Computed values

Sr3InO [#221] by DFT-LDA => ΔEf -1.49 eV per atom